{"compound": "Ba2MgRuO6", "space_group": "Fm-3m, no. 225", "method": "r2SCAN", "magnetisation [T]": 0.18, "spin polarisation at Fermi level [%]": 100}
{"compound": "Ba6BiSb2I3", "space_group": "C2/m, no. 12", "method": "r2SCAN+rVV10", "field gradient Vzz (Bi) [×10²¹ V/m²]": 11.9, "field gradient's asymmetry (Bi)": 0.08, "quadrupole coupling size (Bi) [MHz]": 121, "highest NQR line (Bi) [MHz]": 20.2, "field gradient Vzz (Sb) [×10²¹ V/m²]": 5.12, "field gradient's asymmetry (Sb)": 0.05}
{"compound": "Li2LaLuPd2Sn2", "space_group": "P-4m2", "method": "r2SCAN", "formation energy [eV/atom]": -0.79}
{"compound": "YCuSnTe3", "space_group": "P21/m, no. 11", "method": "HSE06", "theoretical least direct gap [eV]": 1.40, "theoretical band gap with spin-orbit coupling [eV]": 0.99, "theoretical least direct gap with spin-orbit coupling [eV]": 1.35}
{"compound": "Ni3(PO4)2", "space_group": "P21/c", "method": "r2SCAN+U", "volume [Å³/atom]": 10.9}
{"compound": "AgGaCr4S8", "space_group": "F-43m, no. 216", "method": "r2SCAN", "field gradient Vzz (Cr) [×10²¹ V/m²]": -0.62, "field gradient's asymmetry (Cr)": 0.27, "quadrupole coupling size (Cr) [MHz]": 2.24, "highest NQR line (Cr) [MHz]": 1.13}
{"compound": "Ti4Sb", "space_group": "Imma, no. 74", "method": "r2SCAN", "magnetisation [T]": 0.14, "spin polarisation at Fermi level [%]": 29}
{"compound": "SrAuAs", "space_group": "P-6m2, no. 187", "method": "HSE06", "theoretical band gap [eV]": 0.00}
{"compound": "ScRu2GaC", "space_group": "Cmcm", "method": "r2SCAN", "plasma frequency [eV]": 3.58, "rms Fermi velocity [×10⁵ m/s]": 4.08, "resistivity times mean free path [×10⁻¹⁶ Ω m²]": 16.3, "lowest plasma frequency [eV]": 3.46, "highest plasma frequency [eV]": 3.74, "resistivity times mean free path along best axis [×10⁻¹⁶ Ω m²]": 15.5}
{"compound": "W3Ir5", "space_group": "Cmmm, no. 65", "method": "r2SCAN", "theoretical band gap [eV]": 0.00}
{"compound": "Ag2Au4In", "space_group": "I4/mmm, no. 139", "method": "r2SCAN", "mean Bader charge (Ag) [e]": 0.23, "mean Bader charge (Au) [e]": -0.32, "mean Bader charge (In) [e]": 0.83}
{"compound": "ScMg5Pd2", "space_group": "Immm", "method": "r2SCAN", "interband ε2 (0.5 eV)": 99, "interband ε2 (0.75 eV)": 83, "interband ε2 (1 eV)": 38, "interband ε2 (1.25 eV)": 19, "interband ε2 (1.5 eV)": 16, "interband ε2 (2 eV)": 10}